InGaS3 (space group P6_1), at 300 K by r2SCAN -> lattice thermal conductivity (a) 3.2 W/(m K), lattice thermal conductivity (b) 3.2 W/(m K), lattice thermal conductivity (c) 4.3 W/(m K)
y-yttrium disilicate, at 600 K by r2SCAN -> lattice thermal conductivity 3.8 W/(m K), isotopically pure lattice thermal conductivity 3.8 W/(m K), lattice thermal conductivity in 100 nm grains 3.0 W/(m K), lattice thermal diffusivity 1.3 mm²/s, isochoric heat capacity 2.85 MJ/(m³ K), heat capacity weighted anharmonic linewidth percent of frequency 3.2
Rb2W3O9(TeO3) (space group P31c), at 600 K by r2SCAN -> lattice thermal conductivity (a) 1.1 W/(m K), lattice thermal conductivity (b) 1.1 W/(m K), lattice thermal conductivity (c) 0.50 W/(m K)
Ga3O3(PO4) (space group R3m), at 600 K by r2SCAN -> lattice thermal conductivity 3.0 W/(m K), isotopically pure lattice thermal conductivity 3.0 W/(m K), lattice thermal conductivity in 100 nm grains 2.5 W/(m K), lattice thermal diffusivity 0.90 mm²/s, isochoric heat capacity 3.31 MJ/(m³ K), heat capacity weighted anharmonic linewidth percent of frequency 5.0